Simulation summary

| Compound | Space group | Case | Theory | Computed ε(lowest unoccupied) − ε(highest occupied) [eV] |
|---|---|---|---|---|
| MgPbSn2Te4 | P2/m | Al substituting for Sn (site 1 of 2), 1 in 8 | OFR2 | 0.000 |